First-principles data

Task: estimate the mBEEF result for CoTlSi in P2$_1$/m.
Answer: formation energy 0.11 eV per atom

Task: estimate the PET-OMat-S (machine-learned potential) result for Cd$_4$SSe$_2$Te in I$\bar{4}$2m.
Answer: formation energy -0.58 eV per atom

Q: What does rSCAN give for Nb$_4$TeS$_7$ in P3m1 (remark: doubtful: it includes the strain energy of another functional's geometry)?
A: The formation energy is -1.05 eV per atom.

Q: What does optPBE-vdW give for ZnMn$_3$Te$_4$ in R3m (remark: not the ground state)?
A: The formation energy is -0.14 eV per atom.